PET-OMat-S (machine-learned potential) predicts that a Na_Ga center (site 2 of 2) in alpha′-gallium sesquisulfide (space group Cc) (1-in-12 replacement) has a substitutional energy of 0.67 eV.

SevenNet-l3i5 (machine-learned potential) predicts that the (10-10) surface plane of SnCa3 (space group P63/mmc) (12.3 Å slab) has a specific surface energy of 0.36 J m-2.

TM predicts that a V_La (q = 0) center (16-fold site) in La4SbN2 (space group P21/m) (vs. pure elements, 28 atoms/cell) (remark: doubtful: it includes the strain energy of another functional's geometry) has an E_form of 2.54 eV.

HSE06 predicts that GaO (space group P41212) has a theoretical E_gap of 4.86 eV.

WC gives a Hf_Ru center in B2 RuV (space group Pm-3m) (6.25% Hf-doped) a near-Fermi-level density of states (DOS, window half-width ≈ 0.4 eV) of 1.478 states/eV per atom.

PBEsol predicts that tin ditelluride (SnTe2) (space group Pa-3) has an enthalpy of formation of -0.09 eV atom⁻¹.

r2SCAN+D3(BJ)-ATM gives the (010) surface of MgCd2STe2 (space group Cm) (8.8 Å film) a specific surface energy of 0.41 J m-2.

HSEsol+SOC gives the (11-20) surface plane of Zn3Mg2Se4Te (space group R3m) (6.2 Å slab) an EA of 3.33 eV.